Q: What does transition-state theory on r²SCAN+rVV10 give for the reaction O-SiMe3* + NH3 → O-H* + SiMe3(NH2) (inhibitor's displacement; following O-H* + SiMe3(NMe2) → O-SiMe3* + HNMe2; the grafted Si is bonded to one O of the surface) on α-cristobalite SiO2(101) terminated by 4.9 non-geminal single silanol groups per nm² (1.63 nm² cell) (remark: not checked against measurements; a higher saddle may lie on the way)?
A: The common logarithm of the barrier-crossing frequency per free site, in s⁻¹, from the gas at 1 Torr and 100 °C is -13.5, the common logarithm of the barrier-crossing frequency per free site, in s⁻¹, from the gas at 1 Torr and 200 °C is -10.4, the common logarithm of the barrier-crossing frequency per free site, in s⁻¹, from the gas at 1 Torr and 300 °C is -8.3, the common logarithm of the barrier-crossing frequency per free site, in s⁻¹, from the gas at 1 Torr and 400 °C is -6.8, the log10 of the surface reaction rate constant in s⁻¹, starting from the adsorbed state, at 100 °C is -11.7 and the log10 of the surface reaction rate constant in s⁻¹, starting from the adsorbed state, at 200 °C is -6.8.

Q: What does transition-state theory on HSE06-D3(BJ)//r²SCAN+rVV10 give for the etch step H2O2(g) → H2O (near the surface, with no covalent bond to it) + O (on the site's own Si and its neighbour Si), with the surface's Si-Si (the named bond) parted (the first reaction of H2O2 near the Si-Si dimer bond of (*Si)2(*SiH)Si(OH)) on Si(100)(2×1)-H, one H atop each dimer atom (1.18 nm² cell) (remark: r2SCAN+rVV10 missed its lab check on barriers; another bond may react more easily)?
A: The log10 of the gas-surface reaction rate per open site in s⁻¹ at 1 Torr and 25 °C, gas phase as the initial state is -9.3, the log10 of the gas-surface reaction rate per open site in s⁻¹ at 1 Torr and 250 °C, gas phase as the initial state is -4.7, the log10 of the gas-surface reaction rate per open site in s⁻¹ at 1 Torr and 600 °C, gas phase as the initial state is -2.0, the log10 of the surface reaction rate constant in s⁻¹ at 25 °C, from the adsorbed state is -4.2, the log10 of the surface reaction rate constant in s⁻¹ at 250 °C, from the adsorbed state is 2.6 and the log10 of the surface reaction rate constant in s⁻¹ at 600 °C, from the adsorbed state is 6.3.